We ran a mean-field microkinetic model on rev-vdW-DF2 (worse than guessing on published processes) on Rh growth on Rh(111) by thermal ALD with dicarbonyl(ethylcyclopentadienyl)rhodium followed by CH₃CH₂I and then H₂ (doses: 10 Pa for 2 s then 100 Pa for 10 s then 100 Pa for 10 s, with 5 s purges) (remark: this model missed its lab check; the model has no sink for the precursor's carbon, so any that stays limits growth; no sign that the precursor is stable; the precursor may go on decomposing, so the real window may end far lower; the film may be impure; by-products leave only because the model's crowding weakens their binding; the window has gaps) and found that its highest temperature of the ALD window (scanned from 50 to 400 °C) is 400 °C.